{"compound": "RbCoF4", "space_group": "P21/c", "method": "r2SCAN+U fit to orders, Monte Carlo", "T_N (fit to magnetic configurations) [K]": 176}
{"compound": "KCoO₂", "space_group": "I4̄2d, no. 122", "method": "r2SCAN+U fit to orders, Monte Carlo", "T_N (fit to magnetic configurations) [K]": 678}
{"compound": "ordered CaMnSb₀.₅As₁.₅", "space_group": "Imm2, no. 44", "system": "transition: Néel", "method": "r2SCAN+rVV10 fit to orders, Monte Carlo", "T_N (fit to magnetic configurations) [K]": 313}
{"compound": "ordered Cs₀.₅Rb₀.₅TcCl₃", "space_group": "Fm3̄m, no. 225", "system": "transition: Néel", "method": "r2SCAN+rVV10 fit to orders, Monte Carlo", "T_N (fit to magnetic configurations) [K]": 652}
{"compound": "calcite-type iron(III) borate", "system": "transition: Néel", "observed": "Néel temperature 348.5 K (single crystal, approximate)", "method": "r2SCAN+U fit to orders, Monte Carlo", "T_N (fit to magnetic configurations) [K]": 303}
{"compound": "RbNiBr3", "space_group": "Pm-3m", "observed": "RbNiBr3 (P63/mmc): Néel temperature 23 K (magnetic susceptibility)", "method": "r2SCAN+rVV10 fit to orders, Monte Carlo", "T_N (fit to magnetic configurations) [K]": 599}
{"compound": "Cs₂NiI₄", "space_group": "I4/mmm, no. 139", "system": "transition: Néel", "method": "r2SCAN+U fit to orders, Monte Carlo", "T_N (fit to magnetic configurations) [K]": 172}
{"compound": "CrVCl₄", "space_group": "C2/c, no. 15", "system": "transition: Néel", "method": "r2SCAN+U+rVV10 fit to orders, Monte Carlo", "T_N (fit to magnetic configurations) [K]": 72}
{"compound": "K₂Ni₂CoF₉", "space_group": "P3m1, no. 156", "method": "r2SCAN+U fit to orders, Monte Carlo", "T_N (fit to magnetic configurations) [K]": 305}
{"compound": "ilmenite NiTiO3", "space_group": "R-3", "system": "transition: Néel", "observed": "Néel temperature 23 K", "method": "r2SCAN+U fit to orders, Monte Carlo", "T_N (fit to magnetic configurations) [K]": 13}
{"compound": "Li₂MnCrO₄", "space_group": "C2/c, no. 15", "system": "transition: Néel", "method": "r2SCAN fit to orders, Monte Carlo", "T_N (fit to magnetic configurations) [K]": 157}
{"compound": "VPSe3", "space_group": "Cmc21", "system": "transition: Néel", "method": "r2SCAN fit to orders, Monte Carlo", "T_N (fit to magnetic configurations) [K]": 243}